r²SCAN+rVV10 predicts that the calcium magnesium bismuth iodide CaMgBiI (space group P-3m1) has an energy cost of exfoliation per unit area (ΔE_exf) of 10.7 meV/Å^2.
DFT (r2SCAN) predicts that Ru₂FeGa intermetallic (space group P4/mmm) has a largest local moment of 3.02 Bohr magnetons and an energy by which FM order is favored over the best competing order of -45.9 meV per magnetic atom.